Simulation summary

| compound | space group | theory | N(EF) [per eV per atom] |
|---|---|---|---|
| HfWSi | Pnma | r2SCAN meta-GGA | 0.36 |